Calculated properties

| crystal | space group | case | functional | remark | result |
|---|---|---|---|---|---|
| Ni2AlFe | P4/mmm, tetragonal | ε_[001] = -1.5%, uniaxial | revPBE | - | near-Fermi-level density of states (DOS, window half-width ≈ 0.2 eV) 0.797 states/eV per atom; Fermi velocity averaged over the Fermi surface 3.147 10⁵ m/s; spin polarization P close to the Fermi level -53.11 %; largest on-site spin moment 2.797 μ_B |
| CaMnIrP2 | I-4m2, tetragonal | same cell size and shape as CaMnCoP2 | GGA-PBEsol | - | near-Fermi-level density of states (DOS, window half-width ≈ 0.2 eV) 0.565 states/eV per atom |
| BaSrZrNbO6 | F-43m, cubic | (110) in-plane biaxial strain of +0.8% | GGA-PBEsol | - | near-Fermi-level density of states (DOS, window half-width ≈ 0.2 eV) 0.206 states/eV per atom; E_strain 1.606 meV/atom; mean in-plane stress σ_∥ (positive = tensile) 2.417 GPa |
| BaSrAl7Ge | P4mm, tetragonal | +3% equibiaxial strain in (001), other strain components zero | PW91 | - | near-Fermi-level density of states (DOS, window half-width ≈ 0.2 eV) 0.348 states/eV per atom |
| KLiWCl6 | F-43m, cubic | - | GGA-PBE | - | near-Fermi-level density of states (DOS, window half-width ≈ 0.2 eV) 0.989 states/eV per atom |
| MoWN2 | P-3m1 | -3.6% uniaxial strain along [0001] | PW91 | - | near-Fermi-level density of states (DOS, window half-width ≈ 0.2 eV) 0.423 states/eV per atom; Fermi velocity averaged over the Fermi surface 7.250 10⁵ m/s |
| Nb3MoN4 | Pmm2, orthorhombic | ε_[010] = +4.5%, uniaxial | optB88-vdW | - | near-Fermi-level density of states (DOS, window half-width ≈ 0.2 eV) 0.313 states/eV per atom |
| CaF2-type NiSi2 | - | ε_[110] = -1.5%, uniaxial | GGA-PBEsol | - | near-Fermi-level density of states (DOS, window half-width ≈ 0.2 eV) 0.298 states/eV per atom; Fermi velocity averaged over the Fermi surface 6.475 10⁵ m/s; E_strain 1.408 meV/atom; uniaxial normal stress (compression negative) -2.341 GPa |
| YHF | F-43m, cubic | - | optB86b-vdW | - | near-Fermi-level density of states (DOS, window half-width ≈ 0.2 eV) 0.413 states/eV per atom; Fermi velocity averaged over the Fermi surface 4.373 10⁵ m/s |
| theta-TaN | P-6m2 | +3.6% uniaxial strain along [0001] | GGA-PBEsol | - | near-Fermi-level density of states (DOS, window half-width ≈ 0.2 eV) 0.034 states/eV per atom; E_strain 32.05 meV/atom; uniaxial normal stress (compression negative) 26.42 GPa |
| Sr2TiMnO6 | P4/mmm, tetragonal | ε_[110] = +2.4%, uniaxial | GGA-PBE | not the ground state; doubtful | near-Fermi-level density of states (DOS, window half-width ≈ 0.2 eV) 0.102 states/eV per atom; spin polarization P close to the Fermi level 84.37 % |
| PbAl2SnO6 | P4/mmm | - | GGA-PBE | doubtful | near-Fermi-level density of states (DOS, window half-width ≈ 0.2 eV) 0.189 states/eV per atom |
| BaCaRu2O6 | I-42m, tetragonal | - | optB88-vdW | - | near-Fermi-level density of states (DOS, window half-width ≈ 0.2 eV) 0.515 states/eV per atom; spin polarization P close to the Fermi level -28.92 %; largest on-site spin moment 1.202 μ_B |
| hexagonal CoNiP | P-62m, hexagonal | - | DFT-LDA | doubtful | near-Fermi-level density of states (DOS, window half-width ≈ 0.2 eV) 0.603 states/eV per atom |
| SnHgSeTe | Pmm2, orthorhombic | -3% strain along [001], no Poisson relaxation | PW91 | - | near-Fermi-level density of states (DOS, window half-width ≈ 0.2 eV) 0.205 states/eV per atom; Fermi velocity averaged over the Fermi surface 6.821 10⁵ m/s |
| TiNbGe2 | Cmmm | at 2.5 GPa | GGA-PBE | - | near-Fermi-level density of states (DOS, window half-width ≈ 0.2 eV) 0.545 states/eV per atom; Fermi velocity averaged over the Fermi surface 4.121 10⁵ m/s |